Computed values

According to r²SCAN, monoclinic Pt3Te2 (space group C2/c, monoclinic) has an atomic volume of 20 Å³/atom.

According to r²SCAN, Gd4Ni2Zn3 (space group P2/m) has an atomic volume of 21 Å³/atom.

At the r²SCAN+rVV10 level, monoclinic Ba3Zn2Bi4 (space group C2/m, monoclinic) shows an atomic volume of 34 Å³/atom.

According to r²SCAN, CaAu2Al3 (space group C2/m) has an atomic volume of 19 Å³/atom.